DyVO3 in P21/c
functional: r²SCAN+U
E_form: -3.31 eV/atom

La3CuSi2 in Pnma
functional: r2SCAN
magnetic ordering (Curie) temperature: 154 K
mean-field transition temperature T_MF: 344 K
Θ_CW: 324 K

wolframite-type MoMnO4
functional: r²SCAN+U
square root of the a-axis mean-square displacement of Mn at 298 K: 0.079 Å
RMS atomic displacement (Mn, b axis, 298 K): 0.089 Å
square root of the c-axis mean-square displacement (MSD) of Mn at 298 K: 0.078 Å
square root of the a-axis mean-square displacement of Mo at 298 K: 0.076 Å
RMS atomic displacement (Mo, b axis, 298 K): 0.066 Å
square root of the c-axis mean-square displacement (MSD) of Mo at 298 K: 0.059 Å

Co(O2)F2 in P2/c
functional: r²SCAN+U+rVV10
splitting between the highest spin-up and highest spin-down valence states: 0.00 eV

MgCdSn2As4 in I-4, Sn vacancy, site 2d at 0 0.5 0.75
functional: HSE06
remark: further charges may be stable
charge-state transition level (2+/0) referenced to the VBM: 0.20 eV
charge-state transition level (2+/0) under the CBM: 0.64 eV

OsLaBa2O6 in Fm-3m
functional: r²SCAN + SOC
magnetic anisotropy energy density: 1.58 MJ/m³
MCA energy: 1.6 meV per magnetic atom

ZnH2C4O4 in C2/c, free holes
functional: HSE06 + SOC
S at carrier concentration 1e+21 cm⁻³ and T = 300 K: 148 μV K⁻¹

IrBrCl2 in C2/m
functional: r²SCAN+rVV10
iridium electric field gradient (V_zz): 3.38 ×10²¹ V/m²
iridium electric field gradient (EFG) asymmetry parameter: 0.42
Ir quadrupolar coupling constant C_Q (absolute value): 66.6 MHz
frequency of the uppermost Ir NQR line: 34.3 MHz

Nb6PtSn in Pm-3
functional: r2SCAN
magnetic ordering (Curie) temperature: 34 K
Θ_CW: 34 K
spin wave stiffness D: 291 meV Å²
micromagnetic exchange constant: 1.0 pJ/m

CuNi14W in P4/mmm
functional: r²SCAN + SOC
W orbital magnetic moment (spin quantization axis along c): 0.023 μ_B
m_L(W) with spins along the a direction: 0.012 μ_B

ZnCuRh2 in P4/mmm
functional: r²SCAN + SOC
magnetic anisotropy energy density: -0.41 MJ/m³
MCA energy: -0.067 meV per magnetic atom

Ga4Ba5Se10 in Fmm2
functional: r²SCAN+rVV10 and r²SCAN
polaron mass for holes: 6.0 m0

Pt5IrZr2 in Pbam, 193Ir Mössbauer spectrum
functional: r2SCAN
iridium quadrupole splitting Δ: -0.85 mm/s
iridium electric field gradient (V_zz): -5.41 ×10²¹ V/m²
iridium electric field gradient (EFG) asymmetry parameter: 0.38

LiSr8 in I4/mmm
functional: r2SCAN
Sr 4d projected DOS at the Fermi level (states/eV per Sr atom): 0.69

NpCrK2Se4 in P2/m
functional: r²SCAN+rVV10
chromium electric field gradient (V_zz): 0.51 ×10²¹ V/m²
chromium electric field gradient (EFG) asymmetry parameter: 0.61
Cr quadrupolar coupling constant C_Q (absolute value): 1.85 MHz
frequency of the uppermost Cr NQR line: 0.978 MHz

NiCaAsN in P4/nmm
functional: r2SCAN
A^U: 0.12